Simulation summary

With PW91, we obtain for InCuAg (Imma) a formation energy of 0.07 eV/atom.
Calculations on AlAgRuW (F-43m) with PET-OMAD-S (machine-learned potential) (remark: without LO-TO splitting) yield a highest zone-center phonon of 269 cm-1.
With DFT (PBEsol), we obtain for GeSiCSn (P3m1) (remark: doubtful: it includes the strain energy of another functional's geometry) a formation energy of 0.43 eV/atom.
With MACE-MPA-0 (machine-learned potential), we obtain for Ga2InBiO6 (P-3m1) a formation energy of -1.73 eV/atom.
Calculations on cubic TiPbO3 (Pm-3m) with HSE06 hybrid DFT yield a computed band gap of 2.76 eV.
With GFN1-xTB (tight binding), we obtain for InGa5P6 (P3m1) a lowest optical phonon at the zone centre (negative if imaginary) of 39.53 cm⁻¹.
Calculations on Li3AgSe2 (R-3m) with LAK yield a computed band gap of 2.24 eV.
Calculations on Ge2BiInS5 (P3m1) with DFT-LDA yield a hole mass (harmonic mean over directions) of 1.287 m_e.